Calculations on Ir₂Hf (C2/m) with r2SCAN yield a lightness (L*) of 77, a CIE a* of 0.00, a CIELAB b* of -2 and a CIELAB chroma C* of 2.
With r2SCAN, we obtain for Ba2Ru2Si2C (C2/m) a lightness (L*) of 68, a CIE a* of 0.00, a CIELAB b* of -1 and a CIELAB chroma C* of 1.